DFT results

We ran r²SCAN+SOC on BaLa2SnO6 [R3] (+1.5% uniaxial strain along [0001]) and found that its volume per atom is 17.0 Å^3/atom. When Si₂Ge₃C [Cm, No. 8] is calculated with GAM, the ΔHf is 0.35 eV atom⁻¹. When LaRuSi₃ [I4mm, No. 107] is calculated with DFT (LDA) (remark: doubtful: it includes the strain energy of another functional's geometry), the ΔHf is -0.74 eV atom⁻¹. When BeCd₃Se₂Te₂ [Pmm2, No. 25] (on the lattice of BeHg3Se2Te2) is calculated with DFT-HSE06, the calculated band gap is 1.50 eV. We ran DFT-PBEsol on HfFe₄Pd [F-43m, No. 216] (+6.75% shear strain between [110] and [001]) and found that its net spin moment is 1.30 μ_B/atom. When Sr₂SnPbSi [Pm, No. 6] is calculated with DFT-PBEsol, the bulk modulus B0 is 37 GPa. When In₄As₂NP [Cm, No. 8] (at 1 GPa) is calculated with DFT-PBEsol, the wavenumber of the lowest-lying optical phonon at the Brillouin zone centre (negative if imaginary) is 28.95 cm-1. We ran DFT-PBEsol on Cd₂Sn₂As₂BiSb [C2, No. 5] (-1.2% uniaxial strain along [100]) and found that its wavenumber of the lowest-lying optical phonon at the Brillouin zone centre (negative if imaginary) is 28.83 cm-1.